TiFeP (Pnma), (112) surface, slab: large; DFT-r2SCAN; adsorption energy of N by r2SCAN: -1.72 eV
PtGe64 (R-3m); DFT-PBEsol; formation energy: 0.02 eV/atom